Q: What does r²SCAN give for AlPtNaO4 (space group Imma, no. 74)?
A: The net moment is 0.00 μB/atom.